compound & space group & case & theory & ionization potential [eV] \\
\hline
InScLa2O6 & P21/c & (0 1 0) slab, film 11.3 angstroms in thickness & MS1 & 5.48 \\